First-principles data

With PBEsol, we obtain for the band of the O-H stretch of OH bonded to Hf and Si (one mode per cell) at the reacting site before the step O-Hf(NEtMe)(OH)2* + H2O → O-Hf(OH)3* + HNEtMe (earlier: Hf(NEtMe)4 binds at O-H and loses NEtMe as HNEtMe, then H2O replaces the grafted group's NEtMe with OH, releasing HNEtMe (twice)) on (101) surface of α-cristobalite SiO2 with 4.9 Q³ silanols/nm² (cell area 1.6 nm²) (remark: not checked against measurements) an infrared intensity (per cell, field normal to the surface) of 22 km/mol. With rev-vdW-DF2, we obtain for the band of the rock of NH2 bonded to Hf and Si (mixed with the Si-N stretch of NH2 bonded to Hf and Si; one mode per cell) at the reacting site before the step N-HfCl2(NH2)* + NH3 → N-HfCl(NH2)2* + HCl (earlier: HfCl4 binds at N-H and loses Cl as HCl, then NH3 replaces the grafted group's Cl with NH2, releasing HCl) on NH2/NH-terminated β-Si3N4(0001) (6.0 NH2 nm⁻², 6.0 NH nm⁻²) (cell area 1.5 nm²) (remark: not checked against measurements) an infrared intensity (per cell, field normal to the surface) of 3.9 km/mol. With PBEsol, we obtain for the band of the symmetric Mo-O stretch of O bonded to Mo (one mode per cell) at the reacting site before the step O-H* + O-MoO2Cl* → (O)2MoO2* + HCl (earlier: MoO2Cl2 binds at O-H and loses Cl as HCl) on silicon (100)-(2×1) surface with one OH group and one hydrogen atom per dimer and the groups lined up on one side of the row (cell area 1.2 nm²) (remark: not checked against measurements; another conformer than in r2SCAN+rVV10; rough, from few k-points) an infrared intensity (per cell, summed over both in-plane directions) of 170 km/mol. With PBEsol, we obtain for the band of the antisymmetric Si-Cl stretch of Cl bonded to Si (2 modes per cell) at the reacting site after the step O-H* + Si2Cl6 → O-Si(SiCl3)Cl2* + HCl (SiCl3 = trichlorosilyl) on hydroxylated monoclinic HfO2(-111), with 2.3 terminal OH and 2.3 bridging OH per nm² (1.3 nm² cell) (remark: not checked against measurements; the product may have lower forms) an infrared intensity (per cell, field normal to the surface) of 19 km/mol. Calculations on the band of the umbrella of CH3 bonded to Ru (one mode per cell) at the reacting site after the step InMe3 → InMe2* + Me* on Ru(0001) covered by a quarter monolayer of hcp-hollow O in a (2×2) structure (cell area 1.0 nm²) with rev-vdW-DF2 (remark: not checked against measurements; the product may have lower forms) yield an infrared intensity (per cell, field normal to the surface) of 1.5 km/mol.